First-principles data

Ti-Ru-Rh-Al compound TiRuRhAl in F-43m, no. 216, (1 1 0) facet, slab thickness = 10.6 Å; r2SCAN+rVV10; workfunction 4.55 eV
neptunium selenide (NpSe3) in P2_1/m, no. 11, atomically thin sheet, 2 layers thick; PBEsol+D4; workfunction 5.37 eV
Ru-Co-Ni-Al compound Ru2CoNiAl4 in I4/mmm, no. 139, (1 0 0) facet, slab thickness = 8.3 Å; GGA-PBEsol; workfunction 4.89 eV
Ti-Fe compound Ti2Fe in I4/mmm, no. 139, (1 1 0) facet, slab thickness = 10.4 Å; HSE; workfunction 4.18 eV
hafnium zirconium niobium sulfide (Hf2ZrNbS8) in Pm, no. 6, atomically thin sheet, 1 layer thick; rev-vdW-DF2; workfunction 5.65 eV
UMoC2 in Pnma, (001) surface, 11.0 Å film; SG4; workfunction 4.65 eV
S1 Se3 Sn1 Ti1, neutral S monovacancy (3-fold site) in a sheet, 36-atom host supercell; HSE (remark: doubtful); workfunction 5.44 eV
La-Zn-Ga compound LaZnGa3 in P2_1/m, no. 11, (0 0 1) facet, slab thickness = 11.4 Å; GGA-PBEsol; workfunction 4.50 eV